Simulation summary

[transition-state theory on RPBE with PBEsol's prefactor] a single Hf adatom on W(211) (remark: the same calculation in r2SCAN+rVV10 missed its lab check on barriers; the prefactor is assumed, and may be tenfold off): site-exchange rate per path with a top-layer atom, 25 °C = 2.9e-24 s⁻¹, site-exchange rate per path with a top-layer atom, 100 °C = 4.6e-17 s⁻¹, site-exchange rate per path with a top-layer atom, 250 °C = 7.4e-09 s⁻¹, site-exchange rate per path with a top-layer atom, 400 °C = 0.00026 s⁻¹
[transition-state theory on RPBE] Ti adatom on Ni(100) (remark: the same calculation in r2SCAN+rVV10 missed its lab check on barriers; the prefactor is assumed, and may be tenfold off): site-exchange rate per path with a top-layer atom, 25 °C = 0.00044 s⁻¹, site-exchange rate per path with a top-layer atom, 100 °C = 0.67 s⁻¹, site-exchange rate per path with a top-layer atom, 250 °C = 2800 s⁻¹, site-exchange rate per path with a top-layer atom, 400 °C = 290000 s⁻¹
[transition-state theory on r2SCAN+rVV10] Mg adatom on Ag(100) (remark: this method missed its lab check on barriers; the prefactor is assumed, and may be tenfold off): site-exchange rate per path with a top-layer atom, 25 °C = 240 s⁻¹, site-exchange rate per path with a top-layer atom, 100 °C = 29000 s⁻¹, site-exchange rate per path with a top-layer atom, 250 °C = 6.7e+06 s⁻¹, site-exchange rate per path with a top-layer atom, 400 °C = 1.4e+08 s⁻¹
[transition-state theory on RPBE with r2SCAN+rVV10's prefactor] single W atom adsorbed on the Cu(110) surface at a biaxial tensile strain of 3% (remark: not checked against measurements; the adatom is metastable, as it's lower once it enters or rearranges the surface; functionals disagree on its spin; the prefactor is assumed, and may be tenfold off): site-exchange rate per path with a top-layer atom, 25 °C = 5.3e+10 s⁻¹
[transition-state theory on PBEsol] Ta adatom on Ir(110) (remark: the same calculation in r2SCAN+rVV10 missed its lab check on barriers; the prefactor is assumed, and may be tenfold off): site-exchange rate per path with a top-layer atom, 25 °C = 0.0012 s⁻¹, site-exchange rate per path with a top-layer atom, 100 °C = 1.3 s⁻¹, site-exchange rate per path with a top-layer atom, 250 °C = 3800 s⁻¹, site-exchange rate per path with a top-layer atom, 400 °C = 310000 s⁻¹
[transition-state theory on RPBE] Sn adatom on Fe(100) (remark: the same calculation in r2SCAN+rVV10 missed its lab check on barriers; the prefactor is assumed, and may be tenfold off): site-exchange rate per path with a top-layer atom, 25 °C = 3.1 s⁻¹, site-exchange rate per path with a top-layer atom, 100 °C = 770 s⁻¹, site-exchange rate per path with a top-layer atom, 250 °C = 410000 s⁻¹, site-exchange rate per path with a top-layer atom, 400 °C = 1.3e+07 s⁻¹
[transition-state theory on RPBE with r2SCAN+rVV10's prefactor] single Co adatom on the Mo(110) surface alloy with 25 at.% Ag in the outermost layer (remark: not checked against measurements; functionals disagree on its spin; the added element's arrangement is assumed; the prefactor is assumed, and may be tenfold off): site-exchange rate per path with a top-layer atom, 25 °C = 2e-07 s⁻¹, site-exchange rate per path with a top-layer atom, 100 °C = 0.0015 s⁻¹, site-exchange rate per path with a top-layer atom, 250 °C = 38 s⁻¹, site-exchange rate per path with a top-layer atom, 400 °C = 10000 s⁻¹
[transition-state theory on RPBE with r2SCAN+rVV10's prefactor] Zr adatom on Al(110) (remark: the same calculation in r2SCAN+rVV10 missed its lab check on barriers; the adatom is metastable, as it's lower once it enters or rearranges the surface; the prefactor is assumed, and may be tenfold off; only a scale, as the barrier is under 3 kT): site-exchange rate per path with a top-layer atom, 100 °C = 2.1e+11 s⁻¹, site-exchange rate per path with a top-layer atom, 250 °C = 4.7e+11 s⁻¹, site-exchange rate per path with a top-layer atom, 400 °C = 7.3e+11 s⁻¹
[transition-state theory on r2SCAN+rVV10] single Co adatom on the Ta(110) surface alloy with 25 at.% Mg in the outermost layer (remark: not checked against measurements; functionals disagree on its spin; the added element's arrangement is assumed; the prefactor is assumed, and may be tenfold off): site-exchange rate per path with a top-layer atom, 25 °C = 2.2e-06 s⁻¹, site-exchange rate per path with a top-layer atom, 100 °C = 0.011 s⁻¹, site-exchange rate per path with a top-layer atom, 250 °C = 180 s⁻¹, site-exchange rate per path with a top-layer atom, 400 °C = 39000 s⁻¹